We ran DFT (r2SCAN) on AuZn (P2/m) and found that its Au 5d partial density of states at the Fermi level per eV per Au atom is 0.052 and its Zn 3d partial density of states at the Fermi level per eV per Zn atom is 0.004. When K3ScNb2O8 (P-3m1) is calculated with DFT (r2SCAN), the electron effective mass is 1.20 m_e. When La2CuScSe5 (Cmc21) is calculated with r²SCAN shifted to the HSE06 gap, the n∞ is 3.01, the electronic part of the relative permittivity (εel) is 9.04, the n(589 nm) is 3.12, the static electronic birefringence is 0.044, the birefringence at 589 nm is 0.266 and the threshold energy for direct absorption of 1 per micrometer is 1.30 eV. When Sr8Mn2FeN8 (C2/m) is calculated with hybrid DFT (HSE06), the calculated band gap in one spin channel is 1.48 eV. When MgAgGa2 (I4/mmm) is calculated with DFT (r2SCAN), the DOS at the Fermi level is 0.28 per eV per atom. We ran DFT (r2SCAN) on Y2Fe2Rh2IrB4 (Fmmm) and found that its calculated band gap with SOC is 0.00 eV. When La2MgPd3P4 (P-4m2) is calculated with DFT (r2SCAN), the reflectivity (450 nm) is 42 %, the reflectivity (550 nm) is 43 %, the reflectivity (633 nm) is 41 % and the reflectivity (650 nm) is 40 %. When C17H16N2 (P-1) is calculated with r²SCAN+rVV10, the number of electrons in occupied 2p states per C atom is 2.8, the band center ε_2p − E_VBM of occupied C states is -4.87 eV, the number of electrons in occupied 1s states per H atom is 0.7, the band center ε_1s − E_VBM of occupied H states is -5.50 eV, the number of electrons in occupied 2p states per N atom is 3.4 and the band center ε_2p − E_VBM of occupied N states is -3.52 eV. When Cs2UBr2Cl4 (I4/mmm) is calculated with hybrid DFT (HSE06), the calculated smallest direct band-gap energy Eg,dir is 3.21 eV. When PbTe2 (Pnnm) is calculated with r²SCAN+rVV10, the zz component of the Pb electric-field-gradient tensor in its principal axis system is 4.80 ×10²¹ V/m², the Pb quadrupolar asymmetry parameter ηQ is 0.39, the zz component of the Te electric-field-gradient tensor in its principal axis system is 67.3 ×10²¹ V/m² and the Te quadrupolar asymmetry parameter ηQ is 0.22. We ran DFT (r2SCAN) on Y4HfPd15 (P4/mmm) and found that its interband ε2 averaged over 800–2500 nm is 6.9. When RbFeS2 (Immm) is calculated with r²SCAN+rVV10, the mean Bader effective charge QB of Rb is 0.84 e, the mean Bader effective charge QB of Fe is 1.08 e and the mean Bader effective charge QB of S is -0.96 e. When C13H14ClN3O3 (P-1) is calculated with DFT (r2SCAN), the r2SCAN gap without SOC is 3.57 eV. We ran r²SCAN shifted to the HSE06 gap on SrAu2F8 (I-4) and found that its threshold energy for direct absorption of 1 per micrometer is 4.78 eV, its calculated blueshift of the absorption onset from the bandgap is 0.06 eV, its threshold energy for direct absorption of 10 per micrometer is 6.39 eV, its α at 589 nm (direct transitions only) is 0.00 per μm and its η_max of an ideal 0.5 μm thick solar cell (direct transitions only) is 0.0 %. When BaPdZrS3 (P21/m) is calculated with DFT (r2SCAN), the number of electrons in occupied 5p states per Ba atom is 6.0, the barycentre of the filled part of the Ba 5p band referenced to the Fermi energy is -13.50 eV, the number of electrons in occupied 4d states per Pd atom is 9.2, the barycentre of the filled part of the Pd 4d band referenced to the Fermi energy is -2.57 eV, the number of electrons in occupied 4d states per Zr atom is 2.7 and the number of electrons in occupied 3p states per S atom is 4.9. When K3LuSi3O9 (Pmn21) is calculated with r²SCAN shifted to the HSE06 gap, the real part of the refractive index for E ∥ a at 589 nm is 1.57, the refractive index nb at 589 nm is 1.59 and the index of refraction along c at a wavelength of 589 nm is 1.58.